{"compound": "TbNi2Si2", "space_group": "P4/nmm", "method": "DFT (r2SCAN)", "volumetric mass density [g/cm^3]": 7.52, "total density of states (TDOS) at EF [per eV per atom]": 0.505}
{"compound": "KBiTe2", "space_group": "Fd-3m", "method": "hybrid DFT (HSE06)", "calculated smallest valence-to-conduction band separation at the same k-point [eV]": 1.90, "calculated band gap including spin-orbit coupling [eV]": 0.94}
{"compound": "CuGe2P3", "space_group": "Cc", "method": "DFT (r2SCAN)", "G [GPa]": 59, "elastic modulus [GPa]": 146}
{"compound": "BaF2", "space_group": "P-62m", "method": "DFT (r2SCAN)", "magnetic moment per atom [μB per atom]": 0.00}
{"compound": "NaY11C6", "space_group": "P3m1", "method": "DFT (r2SCAN)", "volumetric mass density [g/cm^3]": 4.23, "decomposition energy (negative if stable) [meV per atom]": 14, "cohesion energy [eV/atom]": 5.50, "total density of states (TDOS) at EF [per eV per atom]": 0.39}
{"compound": "Er3RhB4", "space_group": "P-6m2", "method": "DFT (r2SCAN)", "ΔHf [eV/atom]": -0.66}
{"compound": "LaMg2PN4", "space_group": "I-42m", "method": "r²SCAN+U, at the ground state's structure", "predicted Ce³⁺ 5d level position below the host CBM [eV]": 0.55}
{"compound": "RbBa4Nb11O22", "space_group": "P4/mmm", "method": "DFT (r2SCAN)", "cohesion energy [eV/atom]": 6.55, "total density of states (TDOS) at EF [per eV per atom]": 0.149}
{"compound": "CoNi", "space_group": "R-3m", "method": "DFT (r2SCAN)", "volume per atom [Å³/atom]": 10.6}
{"compound": "LiMg2CdAlS5", "space_group": "C2", "system": "Ag_Cd", "method": "r²SCAN+rVV10, against HSE06's band edges", "acceptor level above the VBM [eV]": 1.69, "acceptor-related photoluminescence band maximum ħω_max [eV]": 2.08, "defect capture barrier Eb (classical) [eV]": 2.71}
{"compound": "1T-HfSe2", "space_group": "P-3m1", "method": "G0W0 with spin-orbit coupling", "calculated band-gap energy [eV]": 1.32, "expt.": "band gap = 1.1 eV"}
{"compound": "TlScTeO6", "space_group": "P321", "method": "DFT (r2SCAN)", "ΔHf [eV/atom]": -1.83}
{"compound": "Re2Pt2N", "space_group": "P63/mmc", "method": "DFT (r2SCAN)", "ΔHf [eV/atom]": 0.06}
{"compound": "BaPd7ClF15(111) surface", "space_group": "Pm", "method": "DFT (r2SCAN)", "remark": "perhaps lowered by a distortion", "surface energy γ [J/m^2]": 0.58}
{"compound": "Nb4Pt4In3Ga", "space_group": "P-43m", "system": "(110) surface", "method": "DFT-PBEsol", "surface energy γ [J/m^2]": 2.09}
{"compound": "PtTi9O20", "space_group": "Cmmm", "method": "DFT (r2SCAN)", "volume per atom [Å³/atom]": 10.5}
{"compound": "GdSb12As11Te36", "space_group": "Cm", "method": "r²SCAN+rVV10", "G [GPa]": 17, "elastic modulus [GPa]": 41}
{"compound": "ErPdSb", "space_group": "P63mc", "method": "DFT (r2SCAN)", "incompressibility [GPa]": 95}
{"compound": "LiAuSi", "space_group": "F-43m", "method": "DFT (r2SCAN)", "G [GPa]": 19.7, "elastic modulus [GPa]": 54.8}
{"compound": "LiLa3GeS7(10-10) surface", "space_group": "P63", "system": "against: water", "method": "band alignment in G0W0 (on r²SCAN's bands)", "remark": "about 1.0 eV less on a face of like energy", "G0W0 ionization potential [eV]": 6.73, "G0W0 electron affinity [eV]": 3.48, "hole driving force for water oxidation (G0W0, pH 7) [eV]": 1.48}
{"compound": "Mg2Ti6C7", "space_group": "Fm-3m", "method": "DFT (r2SCAN)", "G [GPa]": 105, "elastic modulus [GPa]": 267}
{"compound": "Ba12Zn12PdZrS28", "space_group": "I4/m", "method": "HSEsol", "calculated band-gap energy [eV]": 1.18}
{"compound": "Sr3Ir8Ge7Si", "space_group": "P4mm", "method": "DFT (r2SCAN)", "ΔHf [eV/atom]": -0.60}
{"compound": "Na2Th8(CN2)5N8", "space_group": "R-3m", "method": "hybrid DFT (HSE06)", "calculated band-gap energy [eV]": 2.88}
{"compound": "BaAl4(101) surface", "space_group": "I4/mmm", "method": "DFT (r2SCAN)", "vacuum work function [eV]": 2.42}
{"compound": "rock-salt germanium monosulfide", "space_group": "Fm-3m", "method": "DFT (r2SCAN)", "ΔHf [eV/atom]": -0.14, "expt.": "GeS (orthorhombic, Pnma): formation enthalpy = -69 kJ/mol"}
{"compound": "Y2HfRu(010) surface", "space_group": "Pnma", "method": "DFT (r2SCAN)", "remark": "on (010), C next to Y, H to Hf and Y", "r²SCAN co-adsorption energy of adjacent CH4 fragments [eV]": -1.45}
{"compound": "RaCa2La9Cu6N12", "space_group": "Amm2", "method": "DFT (r2SCAN)", "volumetric mass density [g/cm^3]": 6.65, "decomposition energy (negative if stable) [meV per atom]": 46, "cohesion energy [eV/atom]": 5.10, "total density of states (TDOS) at EF [per eV per atom]": 0.22}
{"compound": "SrCe2O4", "space_group": "Cmcm", "method": "DFT (r2SCAN)", "remark": "the magnetic order is undecided", "magnetic moment per atom [μB per atom]": 0.28}
{"compound": "Cu16ReB15S32", "space_group": "P-4", "method": "r²SCANh", "calculated band gap including spin-orbit coupling [eV]": 1.57, "volumetric mass density [g/cm^3]": 4.33, "decomposition energy (negative if stable) [meV per atom]": 36}
{"compound": "YTa3O9", "space_group": "P21/m", "method": "DFT (r2SCAN)", "G [GPa]": 93, "elastic modulus [GPa]": 231}
{"compound": "K3VSe4", "space_group": "Pnma", "method": "r²SCAN+rVV10", "volume per atom [Å³/atom]": 30.1}